DFT-PBEsol run on beta-silver tetraiodocadmate (101) surface (space group I-42m), 5.7 Å thick layer finished: calculated band gap = 2.5 eV
PBEsol+DMFT run on TiMnO4 (space group P2/c), (001) surface, 4.9 Å film (remark: not the ground state) finished: calculated band gap = 1.4 eV
DFT-r2SCAN run on PbTe2 (100) surface (space group I4/mcm), 6.9 Å thick layer finished: calculated band gap = 0.0 eV
TM run on WMoS2Te2 (space group Pm), sheet, 2 layers finished: calculated band gap = 0.8 eV
DFT (LDA) run on AgMgSn (110) surface (space group F-43m), 18.2 Å thick layer finished: calculated band gap = 0.0 eV
DFT-PBEsol run on Pt6Ga8Ge (space group R-3), (0001) surface, 10.5 Å film finished: calculated band gap = 0.0 eV
r²SCAN+D3(BJ)-ATM run on KLuO2 (space group P63/mmc) finished: calculated band gap = 4.3 eV
r²SCAN+rVV10 run on Ca4Se5Y (110) surface (space group I4/m), 13.0 Å thick layer finished: calculated band gap = 0.0 eV
rVV10 run on CuSe2Cl (space group P21/c), sheet, 2 layers finished: calculated band gap = 0.5 eV [lab value: bulk CuSe2Cl (P21/c): optical gap 1.6 eV (single crystal, 298 K, spectral reflectance)]
DFT-HSE06 run on Cd2Zn3S2Se3 (space group Imm2), (100) surface, 6.0 Å film finished: calculated band gap = 2.5 eV
r²SCAN+rVV10 run on Al2Co10Mo2NbTa (space group Imm2) finished: calculated band gap = 0.0 eV
DFT-PBEsol run on O6SnSrTe (space group P312) finished: calculated band gap = 2.7 eV
mBEEF run on KSrCaBiO5 (space group Imm2) finished: calculated band gap = 1.9 eV
DFT-r2SCAN run on tin sesquiselenide (0001) surface (space group R-3c), 13.0 Å thick layer finished: calculated band gap = 0.4 eV
DFT-HSE06 run on KSrRhH6 (space group F-43m) finished: calculated band gap = 4.4 eV
GW (G₀W₀@PBE) run on zincblende magnesium telluride finished: calculated band gap = 3.6 eV [lab value: band gap 3.4 eV (zincblende, direct, low temperature)]
DFT-HSE06 run on Si (space group Ia-3), (110) surface, 7.0 Å film, hydrogen-capped finished: calculated band gap = 1.7 eV [lab value: bulk Si (BC8, Ia-3): band gap 0.03 eV (direct)]
DFT-r2SCAN run on Hf6AgSb2 (space group P-62m), (10-10) surface, 20.0 Å film finished: calculated band gap = 0.0 eV
DFT-HSE06 run on monoclinic wolframite-type cupric tungstate (001) surface, 5.0 Å thick layer (remark: not the ground state) finished: calculated band gap = 3.2 eV [lab value: bulk CuWO4 (P-1): band gap 2.3 eV]
DFT-HSE06 run on CoHf2NiSi4 (space group Pm) finished: calculated band gap = 0.0 eV
DFT-PBEsol run on Zr2Rh2In (space group P4/mbm), (100) surface, 7.5 Å film finished: calculated band gap = 0.0 eV
HISS run on PtS4Se2Sn2 (space group Cm) finished: calculated band gap = 2.2 eV
HSEsol run on NbRh, (101) thin film, ≈11 Å thick, Nb → V substitution at the outermost Nb sites finished: calculated band gap = 0.0 eV
DFT-HSE06 run on Lu3O4P4YZn4 (space group Pm) finished: calculated band gap = 1.9 eV
MS-B86bl run on Ti5TaCo6, (010) film, about 12 Å thick ({110} on the underlying cubic axes) (remark: doubtful) finished: calculated band gap = 0.0 eV
optPBE-vdW run on TaNbS4 (space group Pm) finished: calculated band gap = 0.0 eV
DFT-r2SCAN run on BBrMg2N2, (010) thin film, ≈10 Å thick, B → Ga substitution at the outermost B sites finished: calculated band gap = 2.4 eV
DFT-r2SCAN run on IrNdP (space group I41md) finished: calculated band gap = 0.0 eV
DFT-r2SCAN run on Ag4Hg2SSe7Sn2 (space group Pm) finished: calculated band gap = 0.0 eV
DFT-HSE06 run on PbSe4Sn2Zn (space group P1) finished: calculated band gap = 0.9 eV
DFT-PBEsol run on La2Zr2O5Te2 (space group I4/mmm) finished: calculated band gap = 0.6 eV
SOGGA run on Al2Au8Zn (001) surface (space group P-1), 13.2 Å thick layer finished: calculated band gap = 0.0 eV